Simulation summary

Compound, Symmetry, System, Functional, Remark, Result
HCN adsorbed on Si-terminated tetragonal MoSi2(112), -, -, optB88-vdW//rev-vdW-DF2, the same calculation in rev-vdW-DF2 missed its lab check on binding energies; the surface itself rearranges, harmonic free energy of adsorption at 10 Pa (200 °C) -0.30 eV; harmonic free energy of adsorption at 10 Pa (300 °C) -0.03 eV; harmonic free energy of adsorption at 10 Pa (400 °C) 0.23 eV
perovskite CaZrO3, -, "(001) film at -3% biaxial strain, space group P21/m", DD-PBE0 on r2SCAN+rVV10 geometries, not checked against measurements, computed band gap 6.07 eV
"SiBrI₂_ad → SiBrI_ad + I_ad on TiSi₂(021) (C49 phase, Si termination, axes b > c > a)", -, -, rev-vdW-DF2, this method missed its lab check; the surface itself rearranges; an adsorbate has partly split; further bonds break past the saddle, activation barrier from the adsorbed reactant 0.15 eV
the reaction Al(CH3)2* + CuCl* → Al(CH3)2Cl* + Cu* on Cu(111), -, -, harmonic transition-state theory on rev-vdW-DF2, "this method missed its lab check on barriers; the path may rise further; a lower minimum lies just before the saddle; only an estimate, as no saddle converged", "log10 of the forward rate constant in s⁻¹ (200 °C, per site at unit coverages) 12.8; log10 of the forward rate constant in s⁻¹ (300 °C, per site at unit coverages) 12.7; log10 of the forward rate constant in s⁻¹ (400 °C, per site at unit coverages) 12.7"
wurtzite InN, -, H substitutional on N, r2SCAN with HSE06 band edges, a further charge may be stable; this method missed its lab check, highest stable charge 2 e; lowest stable charge 0.00 e
amorphous In-Ga-Zn-O (In:Ga:Zn = 1:3:2), -, "Zn atom (bonded to 4 O at 1.91 to 2.11 Å), quenched sample no. 4, free of defects", r2SCAN with semicore states, such values missed their lab check; a learned potential made the glass, quadrupole coupling C_Q of ⁶⁷Zn 24.8 MHz
the product complex of the gas-phase protolysis Ru(EtCp)(dmpd) + HI → Ru(EtCp)I + Hdmpd, -, "singlet; Hdmpd: 2,4-dimethyl-1,3-pentadiene, dmpd: 2,4-dimethylpentadienyl", ωB97X-D3(BJ), -, entropy at 298 K and 1 bar relative to the separated reactants -154.2 J/(mol K); total Hirshfeld charge on the first reactant's atoms 0.23 e
"fluorinated beta-Ga₂O₃(010), 11.6 F/nm²", -, "reaction Ga(NMe2)3* → Ga vacancy + Ga(NMe2)3(g) at a top Ga atom (originally bonded to 3 F and 2 O), 1.37 nm² supercell", HSE06-D3(BJ)//r2SCAN+rVV10, "not checked against measurements; a state may be metastable; the surface is metastable, as it has a lower form", desorption energy of the etch product 5.31 eV
hydrogen interstitial in low-density a-InGaZnO₄ with a density of 4.75 g cm⁻³, -, "EF at CBM, ½H₂ as reference state, 168-atom structure no. 3", HSE06 (relaxed in HSE06), a learned potential made the glass; not checked against measurements, "formation energy at the most stable site (charge +1) -1.03 eV; formation energy at the most stable site (charge -1, counting only the hydride at -1) 0.02 eV"
gas-phase dissociation NbO(OMe)3 → Nb(OMe)3 + O, -, -, r2SCAN-D4//ωB97X-D3(BJ), not checked against measurements, bond dissociation energy at 0 K 8.02 eV
W, Pm-3n, "interstitial O, under 1 bar of O2, if no compound forms", r²SCAN, "this method missed its lab check on heats of solution; beyond the dilute limit, so only a formal value", log10 of the solubility in O atoms per host atom (100 °C) -0.6
3C-SiC, F4̄3m, "Cu substitutional on C, net charge +3, off-centre Cu in the optimised geometry, akin to an interstitial with an adjacent vacancy", r2SCAN + T-matrix, not checked against measurements; the defect's scattering is probably a little low; a weak resonance can come from the cell's size, resonant phonon-scattering frequency 3.8 THz
reaction [Ga(C₂O₄)(H₂O)₄]⁺(aq) ⇌ [Ga(C₂O₄)(OH)(H₂O)₃](aq) + H⁺(aq), -, "ligand, in any protonation state: oxalate", ωB97M-V/SMD//B3LYP-D4 with no outer waters and a literature proton hydration energy, this method missed its lab check; the method's mean absolute error on like measurements is 4.1 log units, pKa at 25 °C -1.9; standard Gibbs energy of reaction at 25 °C -10.8 kJ/mol
O vacancy near the interface of m-HfO₂(001) on a-SiO₂, -, "0.8 Å into the monoclinic HfO2 from interface 2, at a site bonded to 2 Hf, Fermi level at the VBM of monoclinic HfO2, against O2 molecules", HISS, one site in one model; not checked against measurements, formation energy (charge +2) -2.39 eV; formation energy (charge +1) 1.83 eV; formation energy (charge 0) 6.69 eV; formation energy (charge -1) 12.81 eV; formation energy (charge -2) 19.51 eV
Zn-substituted polar orthorhombic Hf₀.₅Zr₀.₅O₂ with Zn on 3.12% of cation sites and 1.56% of the O sites vacant to compensate it, -, "(111) film, in-plane biaxial strain 0%, a single quasi-random Zr₁₆Hf₁₅ZnO₆₃ configuration", GGA-PBEsol, not checked against measurements, lattice constant a 5.241 Å; lattice constant b 5.038 Å; lattice constant c 5.066 Å
CH overlayer on Ir(211), -, supercell area of 1.09 nm², rev-vdW-DF2, lies above a mixture of thinner and denser layers in rev-vdW-DF2, work function (13.7 per nm²) 3.74 eV; mean Bader charge per adsorbate (13.7 per nm²) -0.30 e
gaseous Mn(O2CH)⁻, -, "sextet, anion of: (formato)manganese", ωB97X-D3(BJ), -, shortest Mn-O distance (center to ligand) 2.411 Å; longest Mn-O distance (center to ligand) 2.433 Å; O-Mn-O angle 55 degrees
Ba-substituted polar orthorhombic Hf₀.₅Zr₀.₅O₂ with Ba on 3.12% of cation sites and 1.56% of the O sites vacant to compensate it, -, "(111) film, in-plane biaxial strain -2%, a single quasi-random Zr₁₆Hf₁₅BaO₆₃ configuration", r2SCAN+rVV10, not checked against measurements, computed band gap (counting any defect levels) 4.33 eV
wurtzite-structure ZnO with 4.17% cation-site occupancy by indium and 2.08% charge-compensating metal-site vacancies, -, "zero external stress, random alloy modelled by one Zn₄₅In₂O₄₈ SQS, no domain walls", GGA-PBEsol, "not checked against measurements; the gap is narrow, which makes responses unsure", elastic constant C11 185 GPa; elastic constant C12 112 GPa; elastic constant C13 94 GPa; elastic constant C33 163 GPa; elastic constant C44 35 GPa
SiO2 on Si0.75Ge0.25(110) strained to Si, -, "Si dangling bond (backed by three Si, a centre of the Pb family) near the interface, 0.8 Å into the Si0.75Ge0.25 from interface 2", TASK, one site in one model; one charge is only metastable; the same calculation in HSE06 failed its lab check on Si and SiC, transition level above valence band of Si0.75Ge0.25 (+1/0) -0.26 eV
α-GaN, -, "Ir substitutional on Ga, net charge +2 e", r²SCAN, -, on-site force constant of Ir (softest direction) 19.4 eV/Å²; on-site force constant of Ir (intermediate direction) 23.2 eV/Å²; on-site force constant of Ir (stiffest direction) 23.2 eV/Å²
gaseous SiH3(tBu), -, name: (tert-butyl)silane, B2GP-PLYP-D3(BJ)//ωB97X-D3(BJ), not checked against measurements, vertical ionization energy 9.94 eV; adiabatic ionization energy 8.95 eV
diamond cubic Si, Fd-3m, "Au on Si's site next to In on Si's site, net spin 1 μB at charge +1 and 2 μB at charge 0", HISS, the spin is unsure; such values missed their lab check, vertical emission energy if radiative (electron capture at charge +1) 1.07 eV; vertical photoionization energy (electron release from charge 0) 1.27 eV; vertical emission energy if radiative (hole capture at charge 0) 0.15 eV; vertical photoionization energy (hole release from charge +1) 0.35 eV
monoclinic HfO₂, -, "Re substitutional on Hf, total magnetization (μB): 1 for q = +2, 2 for q = +1", HISS + one-dimensional multiphonon theory with HSE06 coupling, "the host also self-traps holes; from an extrapolated curve; such values missed their lab check badly, and real capture can be far faster", direct multiphonon capture cross-section at 300 K (hole capture at charge +1) 2e-21 cm²
TaBr₅(a) + Al(a) → TaBr₄(a) + AlBr(a) on Al₃Ta(110) (Al-terminated), -, -, harmonic transition-state theory on r2SCAN+rVV10//rev-vdW-DF2, "the same calculation in rev-vdW-DF2 missed its lab check on barriers; the surface itself rearranges; the saddle has no imaginary mode on a rigid slab; a lower path, on which other bonds change too, may exist; further bonds break past the saddle", "log10 of the backward rate constant in s⁻¹ (300 °C, per site at unit coverages) -0.7"
rhombohedral YOF, R-3m, As on F's site, HSE06, a further charge may be stable, highest stable charge 4 e; lowest stable charge -2 e
AbA/CaC/AbA-stacked 3-layer WS₂, -, "site letters run upward, cations lowercase and anions uppercase, doped between two symmetric gate electrodes, Fermi statistics at 300 K, nuclei fixed", LDA, not checked against measurements, share of the carriers on layer 1 from the bottom with 0.3×10¹³ holes per cm² 0.23; share of the carriers on layer 2 from the bottom with 0.3×10¹³ holes per cm² 0.55; share of the carriers on layer 3 from the bottom with 0.3×10¹³ holes per cm² 0.23; share of the carriers on layer 1 from the bottom with 0.3×10¹³ electrons per cm² 0.23; share of the carriers on layer 2 from the bottom with 0.3×10¹³ electrons per cm² 0.55; share of the carriers on layer 3 from the bottom with 0.3×10¹³ electrons per cm² 0.23
dissociative electron attachment to gas-phase SF₂Cl yielding F⁻ and SFCl, -, -, B2GP-PLYP-D3(BJ)//ωB97X-D3(BJ), not checked against measurements, thermochemical threshold energy at 0 K -1.27 eV
"gallium zinc oxide (amorphous, 1 Ga per 2 Zn)", -, "Ga atom (neighbours O at 1.79, 1.81 and 1.83 Å; nearest metal Zn at 3.04 Å; 1.88 Å from the defect) at an O vacancy (charge +1; the missing O was bonded to 1 Ga and 2 Zn; nearest metals Zn at 1.7 Å, Ga at 1.9 Å, Zn at 2.5 Å, Zn at 3.4 Å and Zn at 3.4 Å)", r²SCAN, not checked against measurements; a learned potential made the glass; this method's Ga and In couplings were 30 to 70% too small in two measured radicals; the isotropic part lacks core polarization; this form is never the stable one in HSE06, isotropic ⁶⁹Ga hyperfine coupling 506 MHz; principal ⁶⁹Ga hyperfine value (smallest in size) 456 MHz; principal ⁶⁹Ga hyperfine value (middle in size) 458 MHz; principal ⁶⁹Ga hyperfine value (largest in size) 602 MHz
CaF₂ bulk, Fm-3m, etch reaction CaF2(s) + 2 NH3(g) → CaF2(NH3)2(g), r2SCAN+rVV10, -, overall reaction energy per atom removed 2.75 eV
amorphous In-Ga-Zn oxide (In:Ga:Zn = 3:1:1), -, "O atom (bonded to 1 In and 2 Ga; 3.72 Å from the defect) at interstitial H (charge +1; as a hydroxyl; nearest metals In at 2.6 Å, Zn at 2.7 Å, In at 2.7 Å, Ga at 2.7 Å and In at 2.8 Å)", HSE06 on r2SCAN geometries, such values missed their lab check; a learned potential made the glass, quadrupole coupling C_Q of ¹⁷O 3.99 MHz
the aqueous equilibrium [VCl(H2O)5]²⁺ + Cl⁻ ⇌ [VCl2(H2O)4]⁺ + H2O, -, -, LC-ωPBE-D3(BJ)/SMD//B3LYP-D4 with no outer waters, the same calculation in ωB97M-V/SMD missed its lab check; the method's mean absolute error on like measurements is 8.8 log units, log10 of the binding constant at 25 °C 8.4